ωB97M-V//ωB97X-D3(BJ) (ωB97X-V for some structures) predicts that gas-phase ligand exchange between WHCl5 and BH3 to form WH2Cl4 and BH2Cl has an Eckart κ(T) for the highest transition state at T = 100 °C of 1, an Eckart κ(T) for the highest transition state at T = 200 °C of 1, an Eckart κ(T) for the highest transition state at T = 300 °C of 1 and an Eckart κ(T) for the highest transition state at T = 400 °C of 1. r²SCAN+rVV10 gives a Cl atom (in BCl2; bonded to B; one of 2 alike) of reacted BCl3 (split into BCl2 (on O) and Cl (on Al)) on Al2O3(0001) (α phase, hydroxylated, terminal OH: 5.1 nm⁻², bridging OH: 5.1 nm⁻²) (coverage 0.73 per nm²) (remark: other products may be lower) a length of the Cl–B bond of 1.81 Å and a height h above the top non-H atom of the adsorbate-free slab of 2.4 Å.